Simulation summary

We ran r2SCAN meta-GGA on Cs2KMoBr6 (Fm-3m) and found that its largest spin moment on one atom is 2.395 μB.
We ran PET-OMat-S (machine-learned potential) on Ag₂InLaSi (I4mm) and found that its lowest optical phonon at the zone centre (negative if imaginary) is 63.00 cm⁻¹.